Calculated properties

HSE06 hybrid DFT predicts that Li2MnCl4 (C2/m) has a HSE06 band gap reduction on ferromagnetic spin alignment of 0.73 eV and a FM-state bandgap (HSE06) of 4.57 eV.
HSE06 hybrid DFT predicts that elpasolite F$_{6}$FeNaRb$_{2}$ has a HSE06 band gap reduction on ferromagnetic spin alignment of 0.00 eV and a FM-state bandgap (HSE06) of 5.30 eV.
HSE06 hybrid DFT predicts that CrFO (Pnma) has a HSE06 band gap reduction on ferromagnetic spin alignment of 0.77 eV and a FM-state bandgap (HSE06) of 3.12 eV.
HSE06 hybrid DFT gives MgGaCrS4 (Imma) a HSE06 band gap reduction on ferromagnetic spin alignment of 0.51 eV and a FM-state bandgap (HSE06) of 1.48 eV.
HSE06 hybrid DFT gives F$_{6}$Hg$_{3}$MnS$_{2}$ (P$\bar{3}$m1) a HSE06 band gap reduction on ferromagnetic spin alignment of -0.01 eV and a FM-state bandgap (HSE06) of 4.28 eV.
HSE06 hybrid DFT predicts that FeO$_{3}$Sc (R$\bar{3}$) has a HSE06 band gap reduction on ferromagnetic spin alignment of 0.17 eV and a FM-state bandgap (HSE06) of 3.34 eV.
HSE06 hybrid DFT gives hexagonal CsF$_{3}$Ni a HSE06 band gap reduction on ferromagnetic spin alignment of 0.05 eV and a FM-state bandgap (HSE06) of 6.18 eV.
HSE06 hybrid DFT gives zircon-type CrO$_{4}$Y a HSE06 band gap reduction on ferromagnetic spin alignment of 0.20 eV and a FM-state bandgap (HSE06) of 1.98 eV.
HSE06 hybrid DFT gives F$_{6}$MnZr (R$\bar{3}$) a HSE06 band gap reduction on ferromagnetic spin alignment of 0.26 eV and a FM-state bandgap (HSE06) of 5.68 eV.
HSE06 hybrid DFT predicts that CrF$_{6}$MgRb$_{2}$ (Cmc2$_{1}$) has a HSE06 band gap reduction on ferromagnetic spin alignment of 0.06 eV and a FM-state bandgap (HSE06) of 3.90 eV.
HSE06 hybrid DFT gives HgMnF6 (R-3) a HSE06 band gap reduction on ferromagnetic spin alignment of 0.13 eV and a FM-state bandgap (HSE06) of 4.36 eV.
HSE06 hybrid DFT predicts that FeInNa$_{2}$O$_{4}$ (P2/m) has a HSE06 band gap reduction on ferromagnetic spin alignment of 0.05 eV and a FM-state bandgap (HSE06) of 3.19 eV.